First-principles data

Sc₂AlN₃ (I-4m2) was studied in vdW-DF-cx, where its elastic-constant Debye temperature TD equals 562.2 K.
Within DFT-LDA, AuCdSb (F-43m) is found to have a density of states within about 0.2 eV of the Fermi energy of 0.262 states/eV per atom and an average Fermi velocity of 9.491 10⁵ m/s.